First-principles data

| Formula | Symmetry | Functional | Remark | Formation energy [eV per atom] |
|---|---|---|---|---|
| Al4P2AsSb | P-42m, no. 111 | PBEsol | - | -0.37 |
| SnGe2SiO8 | Immm, no. 71 | PBE | doubtful: it includes the strain energy of another functional's geometry | -1.65 |